{"formula": "Al8 As3 N5", "sg": "I-4m2, no. 119", "xc": "optB86b-vdW", "remark": "doubtful: it includes the strain energy of another functional's geometry", "mixing energy relative to AlAs and AlN in the F-43m structure [meV/atom]": 397.9}